DFT results

r2SCAN meta-GGA predicts that O vacancy with added S near the amorphous HfO2/amorphous InGaZn4O7 interface (within non-crystalline HfO2, 0.2 Å from interface no. 1) (remark: one site in one model; one charge is only metastable; the passivant doesn't stay bonded at the defect; the defect moves or rebonds away from this site; includes a wider rearrangement of the stack; an unsure charge correction; its depth differs with its charge; the same calculation in HSE06 missed its lab check) has a (+6/+5) charge transition level above the a-InGaZn4O7 VBM of 1.79 eV.
HISS predicts that Sn-on-Zn substitutional defect near the amorphous Al2O3/amorphous InGaZn4O7 heterointerface (z = 1.4 Å into a-InGaZn4O7 (z = 0 at interface 2), bonding neighbors: 4 O) (remark: one site in one model; the glass itself may hold the carrier; includes a wider rearrangement of the stack; not converged with the cell's size; the same calculation in HSE06 missed its lab check) has a (+2/0) charge transition level above the a-InGaZn4O7 VBM of 2.83 eV.